DFT results

ωB97X-D3(BJ) predicts that gaseous GeMe3(acac)⁻ (doublet, anion of: (acetylacetonato)trimethylgermane) (remark: the ion is at best metastable) has a smallest C–Ge–O valence angle of 82 °, a largest C–Ge–O bond angle of 175 ° and an O–Ge–O interatomic angle of 87 °.